First-principles data

transition-state theory on r2SCAN+rVV10 (no better than guessing on published processes) run on bare Cu(111) vs. a-TiO2 (4.1 OH/nm²), initial uptake of bis(cyclopentadienyl)dimethylhafnium with no inhibitor, precursor pressure at the surface 10 Pa (remark: this method missed its lab check on sticking probabilities; first steps on ideal surfaces, not a film's selectivity; one patch of a glass that a learned potential made; the limits are for a further step that takes 1 s or no time; this approach missed its lab check on selectivity; uptake on Cu(111) may be too high) finished: lower limit of the common logarithm of the Cu(111)-to-TiO2 uptake-rate ratio at 150 °C = -7.4, lower limit of the common logarithm of the Cu(111)-to-TiO2 uptake-rate ratio at 250 °C = -8.3, lower limit of the common logarithm of the Cu(111)-to-TiO2 uptake-rate ratio at 350 °C = -7.4, upper limit of log10 of the uptake rate on Cu(111) over that on TiO2 at 150 °C = -2.7, upper limit of log10 of the uptake rate on Cu(111) over that on TiO2 at 250 °C = -3.2, upper limit of log10 of the uptake rate on Cu(111) over that on TiO2 at 350 °C = -3.1